Calculated properties

At the r2SCAN+rVV10 level, the reaction CH3(g) + H* → CH4(g) (abstraction by a radical) at a surface Ge atom next to Si on H:Si(001)-2×1 (2.36 nm² cell) (remark: so low a frequency is only rough) shows a lower bound on the transition state's imaginary frequency of 124 cm-1. At the r2SCAN+rVV10 level, the etch step *AlF + *O + HF(g) + H2O(g) → *AlF-F + *O-H + H2O(g) (HF splitting its H-F bond over AlF and O, with H2O as the proton's relay) on amorphous Al2O3 with 7.2 F per nm² (at a site with one Al that starts bonded to F at 1.78, O at 1.80, O at 1.88, O at 1.88 and O at 1.88 Å, 1.11 nm² cell) (remark: one patch of a glass that a learned potential made; one site of one small amorphous model; the saddle covers only a later part of the step; the surface is metastable, as it has a lower form; so low a frequency is only rough) shows a lower bound on the transition state's imaginary frequency of 78 cm-1. At the r2SCAN+rVV10 level, the reaction O-Sb(NMe2)2* + H2O + H2O → O-Sb(NMe2)(OH)* + HNMe2 + H2O (co-reactant's ligand exchange; following O-H* + Sb(NMe2)3 → O-Sb(NMe2)2* + HNMe2; the grafted Sb is bonded to one O of the surface) on hydroxylated α-cristobalite SiO2(101) with 4.9 single silanols per nm² (1.63 nm² cell) shows a lower bound on the transition state's imaginary frequency of 761 cm-1. According to r2SCAN+rVV10, the etch step (*N)2SiF2 + HF(g) + H2O(g) → (*N)SiF3 + *NH + H2O(g) (HF breaking the Si-N back bond, with H2O as the proton's relay; once the site has reacted with 1 HF) on β-Si3N4(10-10) with 4.5 NH2 and 4.5 NH per nm² (1.32 nm² cell) (remark: so low a frequency is only rough) has a lower bound on the transition state's imaginary frequency of 149 cm-1. According to r2SCAN+rVV10, the reaction Si2H6(g) → SiH3* + SiH3* (dissociative adsorption; SiH3 goes to the In atom and SiH3 to the P atom) at two top atoms that face each other across a trough (bare In and bare P) on pristine (110) facet of InP (1.47 nm² cell) (remark: so low a frequency is only rough) has a lower bound on the transition state's imaginary frequency of 143 cm-1.